Computed values

Compound & Symmetry & System & Functional & Remark & Result \\
\hline
Nb2Cr & I4/mmm & - & MVS & - & N(E) within ~0.4 eV of EF 1.114 states/eV per atom \\
orthorhombic CrIr₅ & Cmmm, No. 65 & W atom occupying a Cr lattice site (WCr), 1 in 6 & PBEsol & - & length of lattice vector a 3.801 Å; length of lattice vector b 11.38 Å; cell parameter along the c axis 3.811 Å; mean distance between the dopant and its 12 nearest neighbours 2.688 Å; per-atom volume change ΔV/V0 0.828 % \\
tetragonal Ru₃CoAl₄ & P4/mmm, No. 123 & Cu atom occupying a Co lattice site (CuCo), 1 in 4 & MACE-MPA-0 (machine-learned potential) & - & ΔE_sub 0.4 eV \\
Sr2SnS3Se & Ama2 & neutral S vacancy (3-fold site), 28-atom cell & LC-ωPBE & - & calculated largest energy gap near the Fermi level 7.674 eV; calculated HOMO-LUMO gap 7.674 eV \\
tetragonal FeRhCu₂ & I4̄m2, No. 119 & Os atom occupying a Fe lattice site (OsFe), 1 in 8 & r²SCAN & - & N(E) within ~0.4 eV of EF 0.540 states/eV per atom; spin polarization near EF -26.22 %; total spin magnetic moment of the cell 27.88 Bohr magnetons; maximum local spin moment 3.352 Bohr magnetons \\
triclinic Na₂MgH₄Se₂O₁₀ & P1̄, No. 2 & Cd atom occupying a Na lattice site (CdNa), 1 in 4 & LDA & - & total spin magnetic moment of the cell 1 Bohr magnetons; maximum local spin moment 0.387 Bohr magnetons \\
Zr3InCN & P-3m1 & neutral N vacancy, 36-atom cell & r²SCAN & - & N(E) within ~0.4 eV of EF 0.362 states/eV per atom \\
tetragonal Mg₃Zn₃B₂N₆ & I4mm, No. 107 & - & r²SCAN & - & median ħω of optical transitions 6.673 eV; ΔE_mix vs. P4/mmm Mg₃BN₃ and P4/mmm Zn₃BN₃ -22.58 meV atom⁻¹ \\
tetragonal AgZn₄(1 1 0) & I4/m, No. 87 & 4.3 Å film & SCAN+rVV10 & doubtful: it includes the strain energy of another functional's geometry & E_surf 1.3 J/m^2 \\
stannite Cu2ZnGeSe4 & I-42m & W substituting for Cu, 1 in 8 & HSE06 & doubtful: a missing or small moment may come from starting with too little spin, or none & calculated HOMO-LUMO gap 0.000 eV \\
tetragonal LaYCd₆ & P4/mmm, No. 123 & - & HSE06 & - & cell volume per atom 24 Å3/atom \\
orthorhombic Ti₄Ga₃ & Cmmm, No. 65 & - & r²SCAN & - & length of lattice vector a 5.093 Å; length of lattice vector b 8.813 Å; cell parameter along the c axis 4.856 Å; volumetric mass density 6.105 g/cm3; average distance from each atom to its closest neighbor 2.547 Å; mean bond length at the Ga site for 12-fold coordination 2.747 Å \\
trigonal Ga₆P₃AsSb₂ & P3m1, No. 156 & Sn atom occupying a Sb lattice site (SnSb) (site 2 of 2), 1 in 6 & r²SCAN & - & length of lattice vector a 4.023 Å; cell parameter along the c axis 20.00 Å; mean distance between the dopant and its 4 nearest neighbours 2.561 Å; per-atom volume change ΔV/V0 -0.309 % \\
tetragonal CdHgZn₂S₄ & I4̄, No. 82 & - & Stillinger-Weber (force field) & - & Voigt–Reuss–Hill shear modulus 28.39 GPa; isotropic Young's modulus in the Voigt–Reuss–Hill (VRH) scheme 75.47 GPa; frequency of the highest optical mode at Γ in the computed cell 454.2 cm⁻¹; ΔE_mix vs. I4̄2d HgZnS₂ and I4̄2d CdZnS₂ 0.024 meV atom⁻¹; νH 0.329; polycrystalline longitudinal elastic wave velocity vl 4.573 km/s \\
orthorhombic V₂O₅ (vanadium pentoxide) & Fdd2, No. 43 & neutral interstitial H atom (Hᵢ), 28-atom cell, O-rich & HSE06 & doubtful: it relaxed to a cell whose proportions differ from the given one's by over 8% & formation enthalpy -0.5 eV \\
Fe₄CoSi & - & thin (101)-oriented layer, about 11 Å thick (on the ordered crystal's own axes), with Os for the outermost Fe & r²SCAN & - & magnetic moment per atom 1.7 μB/atom \\
C4N2H12Cl & P21/c & - & r²SCAN & - & Voigt–Reuss–Hill shear modulus 6.04 GPa; isotropic Young's modulus in the Voigt–Reuss–Hill (VRH) scheme 15.66 GPa; νH 0.296; polycrystalline longitudinal elastic wave velocity vl 4.066 km/s; polycrystalline transverse sound velocity 2.189 km/s; elastic Debye temperature θD 355.5 K \\
Ca2Cu4PtGe3 & C222 & Si substituting for Ge (4-fold site), 1 in 9 & r2SCAN+SOC & - & N(E) within ~0.4 eV of EF 0.382 states/eV per atom \\
tetragonal ZrFeGa₅ & P4/mmm, No. 123 & neutral Fe vacancy (VFe), 28-atom cell & HSEsol & - & N(E) within ~0.4 eV of EF 0.275 states/eV per atom \\
BeHgZnTe3 & Imm2 & (010) surface, 8.5 Å film & TPSS & - & E_vac − E_CBM 3.6 eV \\
tetragonal ZrTaIr₂ & P4/mmm, No. 123 & neutral Ir vacancy (VIr), 32-atom cell, from the pure elements & TM & doubtful: it includes the strain energy of another functional's geometry & formation enthalpy 3.0 eV \\
rhombohedral Zr₂InN(112̄0) & R3̄m, No. 166 & 8.1 Å film & PBEsol & - & calculated band gap 0.0 eV \\
rhombohedral ordered Cd₀.₈Zn₀.₂S & R3m, No. 160 & - & PBEsol & - & cell volume per atom 24 Å3/atom \\
monoclinic Cd₅Hg₇S₁₀Se₂ & Pm, No. 6 & - & r²SCAN & - & cell volume per atom 26 Å3/atom \\